Simulation summary

At the HSE06 (relaxed in HSE06) level, interstitial H in amorphous In2O3 (in cells of 150 atoms) (Fermi level at the conduction band minimum, against ½H2) (remark: a learned potential made the glass; the activation energy is too high, to judge by measurements on In-Ga-Zn oxides) shows a standard deviation over samples of the lowest formation energy plus long-range migration barrier (charge +1) of 0.07 eV.

According to HISS, H_i in a-In-Zn-O (In:Zn = 1:1) (Fermi level at the conduction band minimum, against ½H2) (remark: a learned potential made the glass; the activation energy is too high, to judge by measurements) has a standard deviation over samples of the lowest formation energy plus long-range migration barrier (charge +1) of 0.11 eV.

According to HISS, oxygen vacancy in amorphous indium–gallium–zinc oxide (In:Ga:Zn atomic ratio 2:1:1) (Fermi level at the conduction band minimum, against ½O2) (remark: a learned potential made the glass; not checked against measurements) has a standard deviation over samples of the lowest formation energy plus long-range migration barrier (charge +2) of 0.26 eV.